DD-r2SCAN gives a defect pair of hafnium incorporated on the aluminum sublattice and lanthanum incorporated on the aluminum sublattice in sapphire (aluminum oxide) (in its lowest form at each charge) (remark: the supercell may bias an open shell's anisotropy; not checked against measurements) a dE_f/dε for biaxial strain in the (001) plane, tension positive, q = 0 of -1075 meV/% and a ∂E$_{form}$/∂ε for [100] uniaxial loading with free lateral relaxation, tensile strain positive, charge 0 of -379 meV/%.